Formula, Case, Method, Remark, ¹¹⁵In NMR quadrupolar coupling parameter C_Q [MHz], Quadrupolar asymmetry parameter ηQ
underdense amorphous InGaZnO₄ of density 5.24 g/cm³, "In atom (neighbours O at 2.06, 2.13, 2.28, 2.32 and 2.48 Å; H at 1.80 Å; nearest metal Ga at 3.01 Å; 1.8 Å from the defect) at interstitial H (charge -1; as H on metal; nearest metals In at 1.8 Å, Zn at 2.7 Å, Zn at 2.7 Å, Ga at 2.9 Å and Ga at 3.3 Å)", HSE06 on r2SCAN geometries, "such values missed their lab check, which had only other elements; a learned potential made the glass; usually not the lowest form at this charge", -252, 0.74